DFT results

According to PBEsol+SOC, Ni2MoMgC in P4/mmm has a net magnetization of 0.26 μ_B/atom.
At the r²SCANh level, Cs2BaMnBr6 in P-3m1 (on the lattice of Cs2SrMnBr6) shows a net magnetization of 0.50 μ_B/atom.
At the HSEsol level, Al4RuAgCo4 in P2/m shows a net magnetization of 0.78 μ_B/atom.
According to HISS, Gd3ScO in Pm-3m (at 1.5 GPa) (remark: not the ground state) has a net magnetization of 4.96 μ_B/atom.